DFT results

Q: What does scalar-relativistic Hartree-Fock give for an isolated system of one neutral antimony atom and one neutral xenon atom (lowest-energy state found, classical scattering from the repulsive branch, as a function of c.m. collision energy) (remark: not checked against measurements)?
A: The momentum transfer cross-section σmt at a collision energy of 100 eV is 6.33 Å², the momentum transfer cross-section σmt at a collision energy of 300 eV is 3.90 Å², the momentum transfer cross-section σmt at a collision energy of 1000 eV is 2.18 Å² and the momentum transfer cross-section σmt at a collision energy of 3000 eV is 1.15 Å².

Task: estimate the scalar-relativistic CCSD(T) result for an isolated system of one neutral copper atom and one neutral indium atom (lowest-energy state found, classical scattering from the repulsive branch, as a function of c.m. collision energy) (remark: not checked against measurements; less sure, as one determinant describes the pair poorly).
Answer: momentum transfer cross-section σmt at a collision energy of 100 eV 4.38 Å² and momentum transfer cross-section σmt at a collision energy of 300 eV 2.79 Å²

Task: estimate the scalar-relativistic LDA result for an isolated pair of neutral Sc and Ir atoms (lowest electronic state found, classical scattering by the repulsive part of the potential, by centre-of-mass energy) (remark: not checked against measurements).
Answer: momentum transfer cross-section σmt at a collision energy of 100 eV 3.93 Å², momentum transfer cross-section σmt at a collision energy of 300 eV 2.62 Å², momentum transfer cross-section σmt at a collision energy of 1000 eV 1.51 Å² and momentum transfer cross-section σmt at a collision energy of 3000 eV 0.806 Å²

Task: estimate the scalar-relativistic ωB97M-V result for an isolated pair of neutral O and Sb atoms (lowest electronic state found, classical scattering by the repulsive part of the potential, by centre-of-mass energy) (remark: not checked against measurements).
Answer: momentum transfer cross-section σmt at a collision energy of 100 eV 3.14 Å², momentum transfer cross-section σmt at a collision energy of 300 eV 1.84 Å², momentum transfer cross-section σmt at a collision energy of 1000 eV 0.903 Å² and momentum transfer cross-section σmt at a collision energy of 3000 eV 0.411 Å²

Q: What does scalar-relativistic ωB97M-V give for an isolated pair of neutral V and As atoms (lowest electronic state found, classical scattering by the repulsive part of the potential, by centre-of-mass energy) (remark: not checked against measurements)?
A: The momentum transfer cross-section σmt at a collision energy of 100 eV is 3.77 Å², the momentum transfer cross-section σmt at a collision energy of 300 eV is 2.30 Å², the momentum transfer cross-section σmt at a collision energy of 1000 eV is 1.16 Å² and the momentum transfer cross-section σmt at a collision energy of 3000 eV is 0.583 Å².

Q: What does scalar-relativistic ωB97M-V give for an isolated pair of neutral Cl and Tl atoms (lowest electronic state found, classical scattering by the repulsive part of the potential, by centre-of-mass energy) (remark: not checked against measurements)?
A: The momentum transfer cross-section σmt at a collision energy of 100 eV is 4.51 Å², the momentum transfer cross-section σmt at a collision energy of 300 eV is 2.77 Å², the momentum transfer cross-section σmt at a collision energy of 1000 eV is 1.50 Å² and the momentum transfer cross-section σmt at a collision energy of 3000 eV is 0.769 Å².

Q: What does scalar-relativistic r²SCAN give for an isolated pair of neutral Ba and Bi atoms (lowest electronic state found, classical scattering by the repulsive part of the potential, by centre-of-mass energy) (remark: not checked against measurements)?
A: The momentum transfer cross-section σmt at a collision energy of 100 eV is 6.76 Å², the momentum transfer cross-section σmt at a collision energy of 300 eV is 4.25 Å², the momentum transfer cross-section σmt at a collision energy of 1000 eV is 2.41 Å² and the momentum transfer cross-section σmt at a collision energy of 3000 eV is 1.34 Å².

Q: What does scalar-relativistic r²SCAN give for an isolated system of one neutral scandium atom and one neutral tungsten atom (lowest-energy state found, classical scattering from the repulsive branch, as a function of c.m. collision energy) (remark: not checked against measurements)?
A: The momentum transfer cross-section σmt at a collision energy of 100 eV is 4.05 Å², the momentum transfer cross-section σmt at a collision energy of 300 eV is 2.61 Å², the momentum transfer cross-section σmt at a collision energy of 1000 eV is 1.47 Å² and the momentum transfer cross-section σmt at a collision energy of 3000 eV is 0.779 Å².